First-principles data

| Formula | Symmetry | Case | Functional | Remark | Workfunction [eV] |
|---|---|---|---|---|---|
| GeTi(001) slab | Cmcm | 9.2 Å thick film | vdW-DF2 | - | 3.94 |
| In₃Ru(100) slab | Pnma | 7.3 Å thick film | HSE06 | doubtful | 3.98 |
| SbSe₂ | P3̄m1 | freestanding sheet, 1-layer | rVV10 | - | 5.57 |
| MoNbS₂Se₂ | - | freestanding sheet | PBEsol | doubtful | 5.54 |
| B₃Fe₄(001) slab | C2/c | 7.4 Å thick film | r2SCAN | doubtful | 4.54 |
| PdRh₂Ru(112̄0) slab | R3̄m | 6.7 Å thick film | HSE12 | - | 4.53 |
| Nb5W4 | I4/mmm | (100) surface, 9.7 Å film | PBEsol | - | 4.10 |
| NbO₃Sr(112̄0) slab | R3̄c | 8.5 Å thick film | LDA | - | 2.80 |
| PtScSn | - | (101̄0)-oriented film, thickness ≈ 8 Å, Pd substituted for the outermost Pt | TM | - | 4.55 |
| Al₃Co₃Ni(112̄0) slab | R3m | 5.3 Å thick film | PBEsol | - | 4.35 |
| Y4AuCu2Zn | R-3m | (10-10) surface, 7.1 Å film | BLYP | - | 2.09 |
| AgPd₂Sc₂(100) slab | P4/mbm | 11.0 Å thick film | r2SCAN+SOC | - | 3.60 |
| BBe₂H₃O₅ | P1 | freestanding sheet, 3L | rVV10 | doubtful | 2.85 |
| Cu₈Si(100) slab | I4/mmm | 3.8 Å thick film | HSE06 | - | 3.96 |
| SrYPt2P2 | P-3m1 | (11-20) surface, 4.1 Å film | HSE06 | - | 3.67 |
| Co₂La(112̄0) slab | P6/mmm | 5.8 Å thick film | PBEsol+SOC | - | 3.33 |
| Au₅Pd₄ | - | (100)-oriented film, roughly 8 Å in thickness, a {110} face of the cubic parent, outermost gold substituted with zinc | HSE12s+SOC | - | 4.65 |
| Co₂Cu₄NiPt(112̄0) slab | P3m1 | 6.4 Å thick film | PBEsol | - | 4.75 |
| AuBi₆Pd₃Sb₂(0001) slab | R3̄ | 7.9 Å thick film | r2SCAN | doubtful: the cells may differ in a second way, such as a distortion that only some of them made, so their differences needn't come from the stated change | 4.11 |
| CaNi₂(101̄0) slab | P6₃/mmc | 8.6 Å thick film | HSE06 | - | 2.80 |
| HfSbTe₄ | C2/m | freestanding sheet, 1-layer | HSE06+D3(BJ) | - | 5.40 |
| S₅Ti | Cmcm | freestanding sheet, 3L | LDA | - | 5.30 |
| LaY2In3 | P4/mmm | (110) surface, 10.6 Å film | PBEsol | - | 3.31 |
| CoFe₆(0001) slab | R3̄m | 5.7 Å thick film | r2SCAN | - | 3.80 |
| GeHfRu₂(110) slab | Fm3̄m | 6.6 Å thick film | r2SCAN | - | 4.23 |
| Al₂SiZr(100) slab | I4/mmm | 9.6 Å thick film | PBEsol | - | 4.47 |
| MgRuO4 | - | (001) film, about 8 Å thick ({101} on the underlying tetragonal axes), with Se for the outermost O | LDA | - | 5.85 |
| As₂La₃P(010) slab | Immm | 12.1 Å thick film | PBEsol | - | 3.71 |
| BaSrPtSi | - | (11-20) film, about 11 Å thick (on the ordered crystal's own axes), with La for the outermost Ba | PBEsol | - | 3.04 |
| ordered Ba₀.₅Ca₀.₅Ni₂Ge(112̄0) slab | P6̄m2 | 10.2 Å thick film | r2SCAN | - | 3.22 |
| LiYCu2P2 | P-3m1 | (10-10) surface, 10.2 Å film | PBEsol | - | 4.63 |
| AsNpTe(100) slab | P4/nmm | 10.1 Å thick film | LDA | - | 4.25 |